a vacancy on an O site in a stack of amorphous Al2O3 with TiN(001) electrodes on both sides (8.7 Å from the electrode's outer plane at interface 2, in the amorphous Al2O3, at a site bonded to 3 Al, 8.6×10¹³ per cm²) was studied in DFT (r2SCAN) (remark: one site in one model; not checked against measurements), where its scavenging energy to move this site's O into the electrode (negative if favourable) (on an inner site of the electrode's N, which is pushed towards the interface or into it) equals 6.31 eV.